{"compound": "Cd₄CaSr₅", "space_group": "No. 123", "system": "under biaxial strain of +1% in the (001) plane", "method": "r²SCAN", "a [Å]": 4.094, "lattice parameter c [Å]": 21.81, "density [g/cm^3]": 4.216, "average nearest-neighbor distance [Å]": 3.553, "minimum distance from Ca to its nearest neighbors [Å]": 4.094, "d_max from Ca to its first coordination shell [Å]": 4.151}
{"compound": "Ag₅ZrMg₄", "space_group": "No. 123", "method": "r²SCAN", "a [Å]": 3.173, "lattice parameter c [Å]": 18.17, "density [g/cm^3]": 6.605, "average nearest-neighbor distance [Å]": 2.869, "minimum distance from Ag to its nearest neighbors [Å]": 2.851, "d_max from Ag to its first coordination shell [Å]": 3.541}